Computed values

Within HSE06 on r2SCAN+rVV10 geometries, Mg-doped wurtzite ZnO with Mg on 66.7% of cation sites (film orientation (0001), biaxial strain -1%, one Mg32Zn16O48 SQS, switching path: uniform, via layered hexagonal) is found to have a computed electronic band gap (at the transition state) of 4.48 eV.
Within DD-PBE0 on r2SCAN+rVV10 geometries, PbTiO3 with the perovskite structure ((001) film at +3% biaxial strain, space group Pmc21) (remark: not checked against measurements; functionals give different space groups) is found to have a computed electronic band gap of 3.27 eV.
Within HSE06 on r2SCAN+rVV10 geometries, orthorhombic Pca2₁ ZrO2 (stress-free, uniform polarization reversal with oxygen crossing the cation planes, through Pbcm) is found to have a computed electronic band gap (at the transition state) of 5.52 eV.
Within DFT-LDA, rhombohedrally stacked 8-layer MoSe2 with the layer sequence AbA BcB CaC AbA BcB CaC AbA BcB (atomic planes listed from the bottom, A/B/C for anions and a/b/c for cations) (remark: not checked against measurements) is found to have a computed electronic band gap of 0.55 eV.
layered hexagonal ZnO doped with 25 cat% Sr, held flat (relaxed lattice parameters and positions (zero stress), one Zn36Sr12O48 SQS, no configurational averaging) was studied in HSE06 on r2SCAN+rVV10 geometries (remark: this method missed its lab check), where its computed electronic band gap (counting any defect levels) equals 2.96 eV.
Within HSE06 on r2SCAN+rVV10 geometries, (Mg, Hf)-codoped w-GaN with Mg on 8.33% and Hf on 8.33% of cation sites (zero stress, single Ga40Mg4Hf4N48 SQS, homogeneous polarization switching via the nonpolar h-BN-like phase) is found to have a computed electronic band gap (at the transition state) of 2.57 eV.
Within r2SCAN+rVV10, the 180° domain wall on (21-30) in wurtzite CuI (an IDB* with a kink every 2½ cells, whose step moves those kinks, at -3% biaxial strain across the polar axis) (remark: not checked against measurements; small changes of the gap are unreliable) is found to have a computed electronic band gap (of a single domain, on the supercell's k-mesh) of 1.72 eV, a computed electronic band gap (with the walls, on the supercell's k-mesh) of 1.66 eV, a ΔE_VBM relative to a single domain of -0.04 eV and a conduction band minimum relative to that of a single domain of -0.11 eV.
Within DFT-LDA, wurtzite GaN with B on 8.33% of the cation sites ((0001) film at +3% biaxial strain, one quasi-random Ga44B4N48 cell) (remark: the same calculation in HSE06 missed its lab check) is found to have a computed electronic band gap (counting any defect levels) of 2.01 eV.
a 3-layer stack of α-In2Se3 (fourfold side down) in AbBcA CbBaC AbBcA stacking (sites lettered from the bottom, anions in capitals) was studied in optB86b-vdW (remark: not checked against measurements; rough, as the gap is nearly or fully closed; a negative gap means that bands overlap), where its computed electronic band gap equals -0.08 eV.
Ti-doped polar orthorhombic Hf0.5Zr0.5O2 (Pca2₁) with Ti on 18.8% of cation sites (relaxed lattice parameters and positions (zero stress), one Hf13Zr13Ti6O64 SQS, no configurational averaging) was studied in HSE06 on r2SCAN+rVV10 geometries (remark: not checked against measurements), where its computed electronic band gap (counting any defect levels) equals 4.39 eV.
Within r²SCAN, Sn-doped zinc-blende Zn0.67Mg0.33O (2.08% of cation sites) with 2.08% compensating cation vacancies (relaxed lattice parameters and positions (zero stress), one Zn30Mg16SnO48 SQS, no configurational averaging) (remark: the same calculation in HSE06 missed its lab check) is found to have a computed electronic band gap (counting any defect levels) of 1.44 eV.
tetragonal (P42/nmc) ZrO2 with Lu on 12.5% of the cation sites and compensating vacancies on 3.12% of the O sites (stress-free, one quasi-random Zr28Lu4O62 cell) was studied in HSE06 on r2SCAN+rVV10 geometries (remark: not checked against measurements), where its computed electronic band gap (counting any defect levels) equals 5.51 eV.
wurtzite-type Al0.75Sc0.25N substituted with zinc on 12.5% of the cation sites and compensating nitrogen vacancies on 4.17% of the nitrogen sites (relaxed lattice parameters and positions (zero stress), one Al30Sc12Zn6N46 SQS, no configurational averaging) was studied in HSE (remark: this method missed its lab check), where its computed electronic band gap (counting any defect levels) equals 2.37 eV.
Within r²SCAN, zinc blende GaN with Nd on 33.3% of the cation sites (stress-free, one quasi-random Ga32Nd16N48 cell) (remark: the same calculation in HSE06 missed its lab check; 4f levels left out) is found to have a computed electronic band gap (counting any defect levels) of 1.92 eV.
Within HSE06 on r2SCAN+rVV10 geometries, the head-to-tail 90° domain wall on (011) in polar orthorhombic (Pca21) Hf0.75Zr0.25O2 (a twin that exchanges b and c, by the operation (a,c,b), cations ordered with one Zr in each 12-atom cell) (remark: not checked against measurements) is found to have a computed electronic band gap (of a single domain, on the supercell's k-mesh) of 5.82 eV, a computed electronic band gap (with the walls, on the supercell's k-mesh) of 5.75 eV, a ΔE_VBM relative to a single domain of 0.06 eV, a conduction band minimum relative to that of a single domain of 0.00 eV and a size of the potential step across the wall of 0.14 eV.
Within r²SCAN, HfO2, non-polar orthorhombic phase (Pbcn), W on 6.25% and compensating vacancies on 3.12% of cation sites (relaxed lattice parameters and positions (zero stress), one Hf29W2O64 SQS, no configurational averaging) (remark: not checked against measurements) is found to have a computed electronic band gap (counting any defect levels) of 3.22 eV.
orthorhombic Pca2₁ HfO2 ((111) film, +3% biaxial strain, homogeneous switching with exchange of the polar and spacer layers) was studied in HSE06 on r2SCAN+rVV10 geometries, where its computed electronic band gap (at the transition state) equals 6.75 eV.
Within r2SCAN+rVV10, the 180° polarization domain wall on (11-20) in wurtzite-structure AgI (IDB with armchair geometry) (remark: not checked against measurements; small changes of the gap are unreliable) is found to have a computed electronic band gap (of a single domain, on the supercell's k-mesh) of 1.79 eV, a computed electronic band gap (with the walls, on the supercell's k-mesh) of 1.75 eV, a ΔE_VBM relative to a single domain of -0.04 eV and a conduction band minimum relative to that of a single domain of -0.08 eV.
tetragonal (P42/nmc) Hf0.5Zr0.5O2 with N on 3.12% of the anion sites and compensating vacancies on 1.56% of the O sites (stress-free, one quasi-random Hf16Zr16O61N2 cell) was studied in HSE (remark: not checked against measurements), where its computed electronic band gap (counting any defect levels) equals 5.23 eV.
Within GGA-PBEsol, antipolar orthorhombic (Pbca) Hf0.5Zr0.5O2 with Ni on 6.25% of the cation sites and compensating vacancies on 3.12% of the O sites (stress-free, one quasi-random Hf15Zr15Ni2O62 cell) (remark: not checked against measurements) is found to have a computed electronic band gap (counting any defect levels) of 1.00 eV.
Within HSE06 on r2SCAN+rVV10 geometries, Ge-doped anatase TiO2 (1 Ge replacing Ti per 16 f.u.) (relaxed to zero stress, P-4m2 symmetry) (remark: not checked against measurements) is found to have a computed electronic band gap of 3.68 eV.
magnesium-doped Hf0.5Zr0.5O2 in the polar Pca2_1 phase, Mg on 3.12% of cation sites with compensating V_O on 1.56% of O sites (relaxed lattice parameters and positions (zero stress), one Zr16Hf15MgO63 SQS, no configurational averaging) was studied in HSE (remark: not checked against measurements), where its computed electronic band gap (counting any defect levels) equals 5.31 eV.
Within DD-PBE0 on r2SCAN+rVV10 geometries, SrSnO3 with the perovskite structure ((001) film, -2% epitaxial strain, P21/m structure) (remark: not checked against measurements) is found to have a computed electronic band gap of 4.41 eV.
wurtzite GaN with Zn on 8.33% of the cation sites and Ti on 8.33% of the cation sites ((0001) film at 0% biaxial strain, one quasi-random Ga40Zn4Ti4N48 cell) was studied in HSE06 on r2SCAN+rVV10 geometries (remark: this method missed its lab check), where its computed electronic band gap (counting any defect levels) equals 2.79 eV.
Si-doped wurtzite ZnO with Si on 2.08% of cation sites and charge-compensating vacancies on 2.08% of cation sites (relaxed lattice parameters and positions (zero stress), one Zn46SiO48 SQS, no configurational averaging) was studied in HSE (remark: this method missed its lab check), where its computed electronic band gap (counting any defect levels) equals 2.42 eV.
Within HSE06 on r2SCAN+rVV10 geometries, MgO:Be (rock salt, 2 Be_Mg in 16 f.u.) ((001)-oriented film epitaxially constrained to the TiN lattice, one special quasirandom structure, space group P1) (remark: not checked against measurements) is found to have a computed electronic band gap of 6.27 eV.
Within HSE06 on r2SCAN+rVV10 geometries, polar orthorhombic (Pca21) ZrO2 with Y on 6.25% of the cation sites and Nb on 6.25% of the cation sites (zero external stress, single Zr28Y2Nb2O64 SQS cell, lowest-lying free (unconstrained) switching path found, 32-f.u. cell) is found to have a computed electronic band gap (at the transition state) of 4.86 eV.
Within HSE06 on r2SCAN+rVV10 geometries, polar orthorhombic (Pca21) HfO2 with Al on 6.25% of the cation sites and Nb on 6.25% of the cation sites (zero external stress, single Hf28Al2Nb2O64 SQS cell, lowest-lying free (unconstrained) switching path found, 32-f.u. cell) is found to have a computed electronic band gap (at the transition state) of 4.81 eV.
Within HSE06 on r2SCAN+rVV10 geometries, tetragonal P42/nmc HfO2 with Si substituting 6.25% of the cations (lattice-matched to the polar phase's (111) plane under -2% biaxial strain, own minimum-energy orientation, cation disorder from a single Hf30Si2O64 SQS) (remark: not checked against measurements; the tetragonal cell is distorted, and is tetragonal only on average) is found to have a computed electronic band gap (counting any defect levels) of 6.23 eV.
Within HSE, monoclinic (P21/c) ZrO2 with Ga on 3.12% of the cation sites and Ta on 3.12% of the cation sites (stress-free, one quasi-random Zr30GaTaO64 cell) (remark: not checked against measurements) is found to have a computed electronic band gap (counting any defect levels) of 5.19 eV.
Pca2_1 ZrO2:(Al,Si) with 6.25% Al and 3.12% Si on the cation sublattice and 1.56% charge-compensating V_O on the O sublattice (relaxed lattice parameters and positions (zero stress), one Zr29Al2SiO63 SQS, no configurational averaging) was studied in HSE (remark: not checked against measurements; the polar phase is strongly distorted), where its computed electronic band gap (counting any defect levels) equals 5.24 eV.
Within r2SCAN+rVV10, a parallel bilayer of WSi2N4 on MoSi2N4 in AbBcBbA CaAbAaC stacking (sites labeled bottom to top, uppercase for anions and lowercase for cations, strained to the same lattice parameter) (remark: not checked against measurements) is found to have a computed electronic band gap of 1.52 eV.